{"formula": "CsSnSb", "sg": "P6₃mc", "case": "Sb-site Si, sublattice concentration 1/8", "xc": "DFT-r2SCAN", "remark": "doubtful: the moment doesn't fit the electron count, so bands are partly filled on this k-mesh", "total magnetic moment per cell [μ_B]": 0.891, "largest on-site spin moment [μ_B]": 0.109}
{"formula": "Ba₂Mg₂Sb₂O", "sg": "P6₃/mmc", "case": "neutral missing Ba atom (3-fold site), 42 atoms/cell", "xc": "DFT-r2SCAN", "remark": "doubtful: the moment doesn't fit the electron count, so bands are partly filled on this k-mesh", "total magnetic moment per cell [μ_B]": 0.889, "largest on-site spin moment [μ_B]": 0.049}
{"formula": "strontium metasilicate", "sg": "Pm-3m", "case": "Si-site Cu, sublattice concentration 1/8", "xc": "DFT-r2SCAN", "remark": "doubtful: the moment doesn't fit the electron count, so bands are partly filled on this k-mesh", "total magnetic moment per cell [μ_B]": 2.331, "largest on-site spin moment [μ_B]": 1.069}
{"formula": "Zr6CI12", "sg": "R-3", "case": "neutral H interstitial, 38-atom cell", "xc": "DFT-PBEsol", "remark": "doubtful: the moment doesn't fit the electron count, so bands are partly filled on this k-mesh", "total magnetic moment per cell [μ_B]": 0.739, "largest on-site spin moment [μ_B]": 0.061}
{"formula": "delafossite CuGaO2", "sg": "R-3m", "case": "Re substituting for Ga, 25% Re", "xc": "DFT-PBEsol", "remark": "doubtful: the moment doesn't fit the electron count, so bands are partly filled on this k-mesh", "total magnetic moment per cell [μ_B]": 2.139, "largest on-site spin moment [μ_B]": 1.250}
{"formula": "Cu2HgSiS4", "sg": "Pmn21", "case": "Tl substituting for Hg, 1 in 4", "xc": "GAM", "total magnetic moment per cell [μ_B]": 0.926, "largest on-site spin moment [μ_B]": 0.168}
{"formula": "digallium pentatelluride", "sg": "I4/m", "case": "Ga-site Ta, sublattice concentration 1/8", "xc": "DFT-PBEsol", "remark": "doubtful: the moment doesn't fit the electron count, so bands are partly filled on this k-mesh", "total magnetic moment per cell [μ_B]": 1.835, "largest on-site spin moment [μ_B]": 0.844}
{"formula": "CaF2", "sg": "Fm-3m", "case": "Cu substituting for Ca, 1 in 16", "xc": "r²SCAN+D4", "total magnetic moment per cell [μ_B]": 1, "largest on-site spin moment [μ_B]": 0.785}
{"formula": "Pb₃SnS₃Se", "sg": "R3m", "case": "neutral Pb on the Se site, 32 atoms/cell", "xc": "vdW-DF-cx", "remark": "doubtful: the moment doesn't fit the electron count, so bands are partly filled on this k-mesh", "total magnetic moment per cell [μ_B]": 1.068, "largest on-site spin moment [μ_B]": 0.322}
{"formula": "ordered In₀.₂₅Ga₀.₂₅Al₀.₅N", "sg": "P3m1", "case": "N-site C (site 7 of 8), sublattice concentration 1/24", "xc": "r²SCAN+D3(BJ)", "remark": "doubtful: the moment doesn't fit the electron count, so bands are partly filled on this k-mesh", "total magnetic moment per cell [μ_B]": 0.750, "largest on-site spin moment [μ_B]": 0.290}
{"formula": "In₆NPAs₄", "sg": "Pm", "case": "neutral missing In atom (site 1 of 6), 24 atoms/cell", "xc": "r²SCAN+D4", "remark": "doubtful: the moment doesn't fit the electron count, so bands are partly filled on this k-mesh", "total magnetic moment per cell [μ_B]": 0.779, "largest on-site spin moment [μ_B]": 0.259}
{"formula": "SrVP₂O₈", "sg": "C2/m", "case": "neutral missing O atom (site 3 of 3), 48 atoms/cell", "xc": "DFT-r2SCAN", "total magnetic moment per cell [μ_B]": 4, "largest on-site spin moment [μ_B]": 0.858}
{"formula": "Cs2TaSI5", "sg": "I4mm", "case": "P substituting for S, 1 in 4", "xc": "DFT-PBEsol", "total magnetic moment per cell [μ_B]": 1, "largest on-site spin moment [μ_B]": 0.132}
{"formula": "SrMn₂F₆", "sg": "P-31m", "case": "neutral F self-interstitial, 27 atoms/cell", "xc": "DFT-PBEsol", "total magnetic moment per cell [μ_B]": 29, "largest on-site spin moment [μ_B]": 4.353}
{"formula": "K₂PuCl₆", "sg": "C2/m", "case": "Cl-site F (2-fold site), sublattice concentration 1/24", "xc": "DFT-HSE06", "total magnetic moment per cell [μ_B]": 16, "largest on-site spin moment [μ_B]": 4.250}
{"formula": "SrGeP2O8", "sg": "C2/c", "case": "neutral P vacancy, 48-atom cell", "xc": "vdW-DF", "total magnetic moment per cell [μ_B]": 1, "largest on-site spin moment [μ_B]": 0.690}
{"formula": "olivine-type cobalt(III) phosphate", "case": "Co-site Ni, doped with 12.5% nickel", "xc": "DFT-HSE06", "remark": "not the ground state; doubtful: two programs disagree under PBEsol", "total magnetic moment per cell [μ_B]": 29}
{"formula": "cubic perovskite rubidium nickel fluoride", "case": "Ni-site Fe, sublattice concentration 1/6", "xc": "DFT-PBEsol", "remark": "doubtful: the moment doesn't fit the electron count, so bands are partly filled on this k-mesh", "total magnetic moment per cell [μ_B]": 2.415, "largest on-site spin moment [μ_B]": 3.545}
{"formula": "silicon dioxide", "sg": "R-3", "case": "Si-site Ga, doped with 8.33% gallium", "xc": "DFT-PBEsol", "remark": "doubtful: the cell isn't fully relaxed", "total magnetic moment per cell [μ_B]": 1, "largest on-site spin moment [μ_B]": 0.153}
{"formula": "Cd₄Zn₂Se₅Te", "sg": "Cm", "case": "neutral missing Zn atom (next to 2 Se and 2 Te), 36 atoms/cell", "xc": "AM05", "remark": "doubtful: the moment doesn't fit the electron count, so bands are partly filled on this k-mesh", "total magnetic moment per cell [μ_B]": 0.579, "largest on-site spin moment [μ_B]": 0.137}
{"formula": "zinc blende Si₀.₅Ge₀.₅", "case": "Si-site Rh, sublattice concentration 1/16", "xc": "WC", "remark": "doubtful", "total magnetic moment per cell [μ_B]": 0.442, "largest on-site spin moment [μ_B]": 0.148}
{"formula": "Bi₂Al₄O₉", "sg": "Pbam", "case": "Al-site Cd (6-fold site), sublattice concentration 1/8", "xc": "WC", "remark": "doubtful", "total magnetic moment per cell [μ_B]": 0.500, "largest on-site spin moment [μ_B]": 0.085}
{"formula": "BaInCrF₆", "sg": "P3m1", "case": "neutral In self-interstitial, 54 atoms/cell", "xc": "DFT-r2SCAN", "total magnetic moment per cell [μ_B]": 19, "largest on-site spin moment [μ_B]": 3.078}
{"formula": "Sr₃NbFe₂O₉", "sg": "P-3m1", "case": "neutral missing Sr atom (site 2 of 2), 45 atoms/cell", "xc": "DFT-HSE06", "total magnetic moment per cell [μ_B]": 25, "largest on-site spin moment [μ_B]": 3.932}
{"formula": "ordered MoS₁.₂₅Se₀.₅Te₀.₂₅", "sg": "P3m1", "case": "S-site Cl (site 3 of 5), sublattice concentration 1/15", "xc": "DFT (LDA)", "remark": "doubtful: the moment doesn't fit the electron count, so bands are partly filled on this k-mesh", "total magnetic moment per cell [μ_B]": 0.681, "largest on-site spin moment [μ_B]": 0.183}
{"formula": "thortveitite-type yttrium pyrosilicate", "case": "O-site Br (site 1 of 3), sublattice concentration 1/21", "xc": "TASK", "total magnetic moment per cell [μ_B]": 1, "largest on-site spin moment [μ_B]": 0.155}
{"formula": "MnTe₂S₆", "sg": "C2/m", "case": "neutral F at an interstitial site, 27 atoms/cell", "xc": "r²SCAN+rVV10", "total magnetic moment per cell [μ_B]": 10, "largest on-site spin moment [μ_B]": 3.678}
{"formula": "thallium tin trichloride", "sg": "P-1", "case": "Sn-site Ga, sublattice concentration 1/6", "xc": "rVV10", "total magnetic moment per cell [μ_B]": 1, "largest on-site spin moment [μ_B]": 0.286}
{"formula": "Mn₃Sn₂S₂", "sg": "R-3m", "case": "neutral missing Mn atom, 28 atoms/cell", "xc": "DFT-PBEsol", "remark": "doubtful: the moment doesn't fit the electron count, so bands are partly filled on this k-mesh", "total magnetic moment per cell [μ_B]": 20.81, "largest on-site spin moment [μ_B]": 1.980}
{"formula": "trigonal potassium hexahydridosilicate", "case": "neutral missing K atom, 54 atoms/cell", "xc": "DFT-r2SCAN", "remark": "doubtful", "total magnetic moment per cell [μ_B]": 0.333, "largest on-site spin moment [μ_B]": 0.011}
{"formula": "MgNi₂AsO₆", "sg": "R3", "case": "Ni-site Pd (site 2 of 2), sublattice concentration 1/8", "xc": "DFT-HSE06", "total magnetic moment per cell [μ_B]": 12, "largest on-site spin moment [μ_B]": 1.709}
{"formula": "chalcopyrite CuGaSe2", "sg": "I-42d", "case": "Mo substituting for Ga, 1 in 8", "xc": "DFT-r2SCAN", "total magnetic moment per cell [μ_B]": 1, "largest on-site spin moment [μ_B]": 0.833}